Simulation summary

ilmenite-type manganese metastannate; TASK; calculated minimum direct band gap 1.950 eV
Co<sub>9</sub>NbTaTi [P4mm], -2% biaxial strain in the (001) plane; DFT-PBEsol; calculated energy band gap 0.0 eV
Pt2Si [I4/mmm], +2.4% biaxial strain in the (110) plane; vdW-DF; calculated energy band gap 0.0 eV
HfGeO4 [R-3m]; DFT-r2SCAN (remark: doubtful); hole effective mass (harmonic mean over directions) 2.346 m₀